Calculated properties

RhPt₂Ga₂ intermetallic (space group P3̄m1); AM05; DOS within ~0.2 eV of E_F 0.217 states/eV per atom
Ni3CuSn2 (space group P6/mmm); HISS; DOS within ~0.2 eV of E_F 0.301 states/eV per atom
Hf₂TaSe₄Te₂ (space group P3m1), +1% uniaxial deformation along [11̄00], cell otherwise fixed; v2-sregTM; DOS within ~0.2 eV of E_F 0.376 states/eV per atom
TaAgNiCu intermetallic (space group I4̄m2), in the unit cell of TaRhNiCu; WC; DOS within ~0.2 eV of E_F 1.005 states/eV per atom; Fermi velocity averaged over the Fermi surface 1.891 10⁵ m/s; maximum local spin moment 0.000 Bohr magnetons
lead magnesium bismuth hydride (PbMgBiH) (space group P4/nmm); r2SCAN; DOS within ~0.2 eV of E_F 0.055 states/eV per atom
AuSn (space group I4/mmm); vdW-DF3-opt2; DOS within ~0.2 eV of E_F 0.452 states/eV per atom
CaMgZn₂Al₂ intermetallic (space group P3̄m1); GAM (remark: doubtful: it relaxed to a cell whose proportions differ from the given one's by over 8%); DOS within ~0.2 eV of E_F 0.469 states/eV per atom
PtCoZnGa intermetallic (space group F4̄3m); vdW-DF2 (remark: not the ground state); DOS within ~0.2 eV of E_F 0.451 states/eV per atom; Fermi velocity averaged over the Fermi surface 5.479 10⁵ m/s; spin polarization ratio near the Fermi energy 19.54 %; maximum local spin moment 0.700 Bohr magnetons
NbBSe (space group R-3m); LDA; DOS within ~0.2 eV of E_F 0.236 states/eV per atom
Y₂PdGa intermetallic (space group P4/mmm); MS2; DOS within ~0.2 eV of E_F 0.530 states/eV per atom; Fermi velocity averaged over the Fermi surface 4.450 10⁵ m/s
NbPtCu₄ intermetallic (space group F4̄3m), (110)-plane biaxial strain: -1.6%; r2SCAN; DOS within ~0.2 eV of E_F 0.574 states/eV per atom; strain energy 7.510 meV/atom; direction-averaged in-plane stress σ_ip (positive for tension) -6.005 GPa
Y₂ZnGa₃ intermetallic (space group P3m1); LDA; DOS within ~0.2 eV of E_F 0.521 states/eV per atom